Calculated properties

[rev-vdW-DF2] (101) surface of α-cristobalite SiO2 with 4.9 Q³ silanols/nm², band of the O-C stretch of CH3 bonded to O (the 2nd highest in wavenumber of 3 such; one mode per cell) at the reacting site after the step O-H* + Hf(OMe)4 → O-Hf(OMe)3* + MeOH, supercell cross-section 1.6 nm² (remark: not checked against measurements; the product may have lower forms): infrared intensity (per cell, field normal to the surface) = 40 km/mol
[PBEsol] (0001) face of beta-Si3N4 carrying 6.0 NH2 sites and 6.0 NH sites per nm², band of the antisymmetric Si-H stretch of SiH3 bonded to N (one mode per cell) at the reacting site after the step N-H* + SiH3(NiPr2) → N-SiH3* + HNiPr2, supercell cross-section 1.5 nm² (remark: not checked against measurements; the product may have lower forms; rough, from few k-points): infrared intensity (per cell, summed over both in-plane directions) = 210 km/mol